We ran r2SCAN-L on GaAl$_2$Te$_3$ [No. 12] and found that its hole mass (harmonic mean over directions) is 0.574 m_e.
We ran DFT-PBEsol on CsRbPtH$_4$ [No. 119] (remark: doubtful) and found that its hole mass (harmonic mean over directions) is 6.220 m_e.
We ran DFT-PBEsol on CdSiO3 [P21/c] (+1% uniaxial strain along [010]) (remark: doubtful) and found that its hole mass (harmonic mean over directions) is 3.315 m_e.
When wurtzite LiBr is calculated with DFT-r2SCAN, the hole mass (harmonic mean over directions) is 1.160 m_e.